Crystal; System; Method; Force pulling the Al(OH) back (at 6.57 fs) [eV/Å]; Force pulling the Al(OH) back (at 13.5 fs) [eV/Å]; Force pulling the Al(OH) back (at 21.32 fs) [eV/Å]; Force pulling the Al(OH) back (at 31.78 fs) [eV/Å]; Force pulling the Al(OH) back (at 43.78 fs) [eV/Å]; Force pulling the Al(OH) back (at 58.78 fs) [eV/Å]
AlN(10-10), with one OH on each top Al and one H on each top N; recoil ejection of Al(OH) from the surface, kick along the outward normal to the group Al(OH) as a whole, which has 3 Al-N bonds to the surface and whose Al lies 2.16 Å below the highest atom, 0.93 nm² cell at 0 K, one trajectory after a recoil of 15.55 eV; r2SCAN molecular dynamics; 5.44; 6.60; 6.00; 4.83; 2.91; 1.97